Computed values

Ir(001) on SrO(001) (rock salt structure)
functional: r2SCAN+rVV10 with HSE06 band edges
electron barrier: 2.60 eV